{"formula": "cubic diamond (C)", "case": "substitutional S atom neighboring a substitutional Al atom, charge -1, atom: C with 3 C at 1.51 Å and 1 Al at 1.74 Å, 1.7 Å from the defect", "xc": "HSE06 ΔSCF on r2SCAN geometries", "remark": "such values missed their lab check; one k-point can split like atoms by about 0.3 eV", "binding-energy shift of the C 1s photoemission peak from its position in the defect-free material [eV]": -3.05}
{"formula": "4H-SiC", "sg": "P63mc", "case": "N on C's site next to Si on C's site, 4H polytype, charge +1, on the C site with 4 Si at 1.89 Å and the C site with 4 Si at 1.88 to 1.90 Å, atom: C with 4 Si at 1.88 to 1.91 Å, 3.0 Å from the defect", "xc": "r2SCAN ΔSCF", "remark": "such values missed their lab check", "C 1s XPS chemical shift vs. the equivalent site in the defect-free crystal [eV]": 0.56, "ΔE_B(C 1s) relative to the perfect-crystal C site average [eV]": 0.59, "initial-state C 1s binding-energy shift with respect to the corresponding site in the pristine crystal [eV]": 0.60, "final-state term of the C 1s CLS (referenced to the equivalent site in the defect-free bulk) [eV]": -0.04}
{"formula": "Ru(0001) fully covered with fcc-site H", "case": "C atom (in C8H21HfO4; bonded to 2 H, O and C; C-O 1.41 Å, C-C 1.52 Å; one of 3 alike) of reacted Hf(OEt)4 (turned into C8H21HfO4 (with H from the slab, on Ru)), surface coverage 0.63 nm⁻²", "xc": "r2SCAN ΔSCF on r2SCAN+rVV10 geometries", "remark": "not checked against measurements; other products may be lower", "core-level C 1s binding-energy shift (relative to C bonded to 2 H, O and C in gaseous Hf(OEt)4, after adding the adsorbate-free surface's work function) [eV]": -0.86, "initial-state part of the C 1s shift (relative to C bonded to 2 H, O and C in gaseous Hf(OEt)4, after adding the adsorbate-free surface's work function) [eV]": 0.66, "final-state (screening) part of the C 1s shift (relative to C bonded to 2 H, O and C in gaseous Hf(OEt)4, after adding the adsorbate-free surface's work function) [eV]": -1.52}
{"formula": "pristine copper (111) substrate", "case": "C atom (bonded to 3 H and C; one of 6 alike) of intact adsorbed SiH2(NHtBu)2, surface coverage 0.67 nm⁻²", "xc": "r2SCAN ΔSCF on r2SCAN+rVV10 geometries", "remark": "not checked against measurements; the hole is probably overscreened in this small cell; a charge-transfer final state, so the main line may lie higher", "core-level C 1s binding-energy shift (relative to C bonded to 3 H and C in gaseous SiH2(NHtBu)2, after adding the adsorbate-free surface's work function) [eV]": 0.11, "final-state (screening) part of the C 1s shift (relative to C bonded to 3 H and C in gaseous SiH2(NHtBu)2, after adding the adsorbate-free surface's work function) [eV]": -1.13}
{"formula": "amorphous SiO2 surface at a coverage of 4.1 OH per nm²", "case": "C atom (in C4H10AlO; bonded to H, O and 2 C) of the adsorbed product of the step O-H* + AlMe2(OiPr) → O-AlMe(OiPr)* + CH4, surface coverage 0.69 nm⁻²", "xc": "PBEsol ΔSCF on r2SCAN+rVV10 geometries", "remark": "not checked against measurements; one small patch, and a learned potential made the glass; the surface is metastable, as it has a lower form; the product may have lower forms", "C 1s XPS chemical shift vs. C bonded to H, O and 2 C in gaseous dimethylaluminium isopropoxide [eV]": 0.01}
{"formula": "SiO2 (nitrided) on SiC (4H polytype, polar planes)", "case": "C atom (bonded to 1 H at 1.09 Å and 3 Si at 1.98 to 2.02 Å; 4.5 Å from the defect's centre; 0.5 Å into the amorphous SiO2 from the interface at the Si face (0001) of 4H-SiC) at an O vacancy with added 2 H (charge 0; 1.3 Å into the amorphous SiO2 from the interface at the Si face (0001) of 4H-SiC) in a stack", "xc": "PBEsol ΔSCF on HSE06 geometries", "remark": "atoms' shifts narrowly missed their lab check; one small model of the interface; includes this model's interface dipole", "C 1s CLS vs. the mean BE inside defect-free 4H-SiC [eV]": 0.40, "ΔE_init(C 1s) relative to the mean binding energy inside defect-free 4H-SiC [eV]": 0.59, "core-hole relaxation contribution to the C 1s chemical shift vs. the defect-free 4H-SiC interior average [eV]": -0.19}
{"formula": "Si(100)-(2×1) with every dimer capped by one OH and one H, the OH groups aligned on one side of the row", "case": "C atom (in C10H10Ni; bonded to H, 2 C and Ni; one of 8 alike) of reacted NiCp2 (inserted into a surface Si-Si bond), surface coverage 0.85 nm⁻²", "xc": "r2SCAN ΔSCF on r2SCAN+rVV10 geometries", "remark": "not checked against measurements; the surface is metastable, as it has a lower form; other products may be lower", "C 1s chemical shift referenced to the carbon atom bonded to 4 H in the free CH4 molecule [eV]": -1.72, "C 1s binding-energy shift excluding final-state relaxation, relative to C coordinated to 4 H in gaseous CH4 [eV]": 1.15, "electronic relaxation part of the carbon 1s XPS shift, referenced to C attached to 4 H in CH4 vapour [eV]": -2.87}
{"formula": "hydroxylated (001) surface of monoclinic ZrO2 with 7.5 bridging OH groups per nm²", "case": "C atom (in C2H3O2; bonded to 3 H and C) of reacted acetic acid (split into C2H3O2 (on Zr) and H (on O)), surface coverage 0.93 nm⁻²", "xc": "HSE06 ΔSCF on r2SCAN+rVV10 geometries", "remark": "not checked against measurements; other products may be lower", "C 1s core-level shift (CLS) from the line of C with bonds to 3 H and to C in gas-phase AcOH [eV]": -1.47}
{"formula": "pristine tungsten (110) substrate", "case": "C atom (bonded to H, 2 C and Ru, and to W of the surface) of intact adsorbed Ru(EtCp)2, surface coverage 0.88 nm⁻²", "xc": "r2SCAN ΔSCF on r2SCAN+rVV10 geometries", "remark": "not checked against measurements; partly dissociated, with a bond stretched by over 18%", "C 1s core-level shift (CLS), vacuum-aligned by adding the adsorbate-free surface's work function, referenced to C bonded to H, 2 C and Ru in an isolated Ru(EtCp)2 molecule (heavy-neighbour distances 1.43, 1.43 and 2.18 Å) [eV]": -0.67, "initial-state part of the C 1s shift (relative to C bonded to H, 2 C and Ru in gaseous Ru(EtCp)2, 1.43, 1.43 and 2.18 Å from its heavy neighbours, after adding the adsorbate-free surface's work function) [eV]": 1.75, "final-state (screening) part of the C 1s shift (relative to C bonded to H, 2 C and Ru in gaseous Ru(EtCp)2, 1.43, 1.43 and 2.18 Å from its heavy neighbours, after adding the adsorbate-free surface's work function) [eV]": -2.42}
{"formula": "bare (100)-oriented germanium surface with asymmetric dimers in a primitive (2×2) pattern", "case": "C atom (bonded to 3 H and Ga; one of 3 alike) of intact adsorbed GaMe3, surface coverage 0.78 nm⁻²", "xc": "HSE06 ΔSCF on r2SCAN+rVV10 geometries", "remark": "not checked against measurements; at best metastable, as a reacted form is lower", "C 1s XPS chemical shift vs. gas-phase Ga(CH3)3 (C bonded to 3 H and Ga) [eV]": -2.22}
{"formula": "pristine molybdenum (110) substrate", "case": "C atom (bonded to 3 H and C; one of 8 alike) of intact adsorbed Ti(OiPr)4, surface coverage 0.65 nm⁻²", "xc": "r2SCAN ΔSCF on r2SCAN+rVV10 geometries", "remark": "not checked against measurements", "core-level C 1s binding-energy shift (relative to C bonded to 3 H and C in gaseous Ti(OiPr)4, after adding the adsorbate-free surface's work function) [eV]": -0.28, "initial-state part of the C 1s shift (relative to C bonded to 3 H and C in gaseous Ti(OiPr)4, after adding the adsorbate-free surface's work function) [eV]": 1.55, "final-state (screening) part of the C 1s shift (relative to C bonded to 3 H and C in gaseous Ti(OiPr)4, after adding the adsorbate-free surface's work function) [eV]": -1.83}
{"formula": "bare TiN(100)", "case": "C atom (in C2H5; bonded to 3 H and C) of the adsorbed product of the step ZnEt2 → ZnEt* + Et*, coverage 0.86 per nm²", "xc": "PBEsol ΔSCF on r2SCAN+rVV10 geometries", "remark": "not checked against measurements; the product may have lower forms", "C 1s core-level shift vs. C bonded to 3 H and C in gaseous DEZ (adsorbate-free surface work function added) [eV]": -2.65}